formula  space group  case  theory  remark  calculated smallest direct gap [eV]
BaSrAl4S4Se4  C222  -  r²SCAN  -  3.874
ZnWO4  I41/a  -  GGA-PBEsol  -  1.935
Ba5Se4Te  I4/m  in the unit cell of Sr5Se4Te  revPBE0  -  3.030
Mg2Pb5S5Se2  Cm  in the unit cell of Mg2Cd5S5Se2  AM05  -  1.174
C3H5N9  P-1  at 1.5 GPa  r²SCAN+D3(BJ)  -  3.496
C6H2Ga2Cl2O4  P-1  uniaxially strained by +0.8% along [100]  vdW-DF2  -  1.527
C26H12Se8  P-1  on the lattice of C26H12S8  DD-RSH-CAM  -  2.318
ZnVPO6  Cm  -  HSE  -  4.090
barium strontium silver antimonide (BaSrAgSb)  F-43m  in the unit cell of BaSrAgBi  DFT-LDA  doubtful: the gap is so narrow that the bands may be crossed or inverted  0.561
Rb2CuBr7  I4/mmm  -  GW (G0W0 from PBE)  -  1.776
C6Br6  P2_1/c  -  DD-PBE0  -  4.467
C10H10Cl2CdN6O2  P-1  -  HSE06+D3(BJ)  -  3.847